Calculated properties

* amorphous form of InGaZnO4, O atom (neighbours Ga at 1.86 Å (which has 4 O), Zn at 1.95 Å (4 O), In at 2.13 Å (6 O); 1.99 Å from the defect) at an O vacancy (charge +2; the missing O was bonded to 2 Ga and 1 Zn; nearest metals Ga at 2.1 Å, Zn at 2.2 Å, Ga at 2.6 Å, Zn at 3.0 Å and In at 3.2 Å): r2SCAN (remark: not checked against measurements; a learned potential made the glass; without the cell's charged background, about 0.2 eV higher per unit of positive charge; with the core hole its sign may differ) initial-state O 1s binding-energy shift (relative to its element's mean in the defect-free film) 0.14 eV, initial-state O 1s binding-energy shift (relative to the same atom without the defect) 0.81 eV